First-principles data

Fe2Mn in No. 164 was studied in DFT (PBEsol), where its orbital part of the moment on the most strongly magnetic element equals 0.044 μ_B.
Within DFT (LDA), CoMnMoTi in No. 99 is found to have a D(E) averaged from about 0.2 eV below to about 0.2 eV above EF of 0.809 states/eV per atom, a Fermi-surface average of vF of 2.483 10⁵ m/s, a spin polarisation in the vicinity of the Fermi level of 14.07 %, a largest local spin magnetic moment μ_spin of 1.709 μ_B, a MCA energy (positive for easy-axis anisotropy) of -0.028 meV atom⁻¹ and a magnetocrystalline anisotropy energy per unit volume (positive values favor an easy axis) of -0.342 MJ/m³.
Within HSEsol, HfAu5 in Cmmm (on the lattice of HfRh5) is found to have a calculated Eg of 0.00 eV.
Fe2Pd3Ni3 in Pm (+1.5% biaxial strain in the (001) plane, other dimensions held) was studied in DFT (PBEsol), where its calculated Eg equals 0.00 eV.
CsVCl3 in P63/mmc (+1.5% biaxial strain in the (0001) plane, other dimensions held) was studied in DFT (PBEsol) (remark: doubtful: the run may have ended in a false, metastable or unconverged electronic or spin state), where its magnetic moment equals 0.45 Bohr magnetons per atom.
Within DFT (r2SCAN), B4Nb3 in No. 71 is found to have a bulk modulus B0 of 283 GPa.
Au2CdS2Se2Si in No. 5 was studied in DFT (PBEsol), where its E_f equals -0.26 eV per atom.
Within HSE06+D3(BJ), C2N2O6S2 in No. 15 is found to have a calculated Eg^dir of 5.381 eV.
AuHg3Sr2 in No. 44 (keeping the Sr2AuZn3 lattice) was studied in DFT (r2SCAN), where its D(E) averaged from about 0.2 eV below to about 0.2 eV above EF equals 0.547 states/eV per atom.
SrMgPt4Sn2 in R-3m was studied in DFT (r2SCAN), where its volume equals 20.2 Å3/atom.
HfS4Sn in No. 12 was studied in HSE06+D3, where its calculated Eg equals 1.10 eV.
Within r2SCAN+D3(BJ), Br4CN2S3 in No. 33 is found to have a lowest zone-centre optic mode frequency (negative when imaginary) of 30.18 cm⁻¹.
Within EAM (force field), Pd5Pt in No. 189 is found to have a volume of 14.8 Å3/atom.
Within hybrid DFT (HSE06), Ag2CdGeS3Te in No. 7 is found to have a volume of 25.4 Å3/atom.
Within DFT (PBEsol), AsCoPt in No. 129 is found to have an E_f of -0.22 eV per atom.
Within optB86b-vdW, antiperovskite Sr3SnO in Pm-3m is found to have a bulk modulus B0 of 49 GPa.